Simulation summary

We ran PBEsol on a neutral Cu-on-Pt antisite (site 4 of 5) in Pt5Cu6 (space group P1) (33-atom cell) and found that its DOS near E$_F$ (about ±0.4 eV) is 0.677 states/eV per atom.
When substitutional manganese on the titanium site in TiPdSi (space group P$\bar{6}$2m) (1 out of 9) is calculated with HSE06, the DOS near E$_F$ (about ±0.4 eV) is 0.368 states/eV per atom, the spin polarization near the Fermi level is 6.61 %, the total magnetization of the cell is 2.342 Bohr magnetons and the maximum site-projected spin moment is 4.310 Bohr magnetons.